Computed values

With GGA-PBEsol, we obtain for iron cluster containing 4 atoms, supported on titanium(0001) (most stable of the structures adsorbed flat) (remark: includes a change of the slab's own moment; the program warned about an electronic state; the slab's magnetism may be an artefact; its magnetic state differs between methods) a shortest Fe-Fe distance within the cluster of 2.33 Å, a shortest distance to a surface Ti atom of 2.20 Å, a net Hirshfeld spin moment on the cluster of 6.2 μB and an adhesion energy against the free cluster frozen in this shape (positive if bound) of 13.74 eV.
Calculations on an Fe cluster (n = 3) deposited on α-cristobalite SiO2(101) with 4.9 Q³ (single) silanols per nm² (lowest in energy among the heaped or upright isomers) with r²SCAN+rVV10 yield a shortest Fe-Fe distance within the cluster of 2.23 Å, a shortest distance to a surface O atom of 2.14 Å, a net Bader charge on the cluster of 0.16 e, a net Hirshfeld spin moment on the cluster of 9.9 μB and an adhesion energy against the free cluster frozen in this shape (positive if bound) of 1.36 eV.